Calculated properties

AlAs<sub>2</sub>GaS<sub>2</sub>Zn<sub>2</sub> (#6) | r2SCAN | calculated E<sub>g</sub>^dir 1.84 eV
CdF<sub>6</sub>MgZn (#102) | HSE06 | calculated E<sub>g</sub>^dir 6.69 eV | calculated band gap including spin-orbit coupling 6.31 eV